DFT results

compound	symmetry	theory	result
CaPt3In6	P2_1/m	DFT-r2SCAN	ρλ figure of merit along the worst transport axis 28.7 ×10⁻¹⁶ Ω m²
Sb2AsP	Cm	r2SCAN+rVV10	closest Sb–P contact distance 2.55 Å; closest Sb–As contact distance 2.66 Å
Cs2NpO2Cl4	I4/mmm	r2SCAN+rVV10	magnetic moment per atom 0.1 μ_B/atom
SnTa3S8	P6_3mc	DFT-r2SCAN	R(450 nm) 39 %; R(550 nm) 30 %; R(633 nm) 32 %; R(650 nm) 32 %